- GaAlSb2 in P-4m2, interstitial F, an ordered alloy: r2SCAN+rVV10 fluorine Bader net charge at a total defect charge of +1 -0.91 e, fluorine Bader net charge at a total defect charge of -1 -0.99 e
- luzonite Ga3AlAs4 in P-43m, F on As's site, an ordered alloy: r2SCAN meta-GGA fluorine Bader net charge at a total defect charge of +2 -0.92 e, fluorine Bader net charge at a total defect charge of 0 -0.93 e, fluorine Bader net charge at a total defect charge of -2 -0.94 e